First-principles data

When the initial uptake of Mo(CO)6 after the inhibitor ethanol (100 Pa; a layer with a one-molecule gap in each cell wherever it stays) on bare Mo(110) versus amorphous SiO2 with 4.1 OH per nm² (precursor at 10 Pa) is calculated with transition-state theory on r²SCAN+rVV10 (no better than guessing on published processes) (remark: this method missed its lab check on sticking probabilities; first steps on ideal surfaces, not a film's selectivity; one patch of a glass that a learned potential made; the slab has a lower form; this approach missed its lab check on selectivity; uptake on Mo(110) is rough), the decadic logarithm of the uptake rate ratio r(Mo(110))/r(SiO₂) at 150 °C is 9.9, the decadic logarithm of the uptake rate ratio r(Mo(110))/r(SiO₂) at 250 °C is 8.8 and the decadic logarithm of the uptake rate ratio r(Mo(110))/r(SiO₂) at 350 °C is 8.1.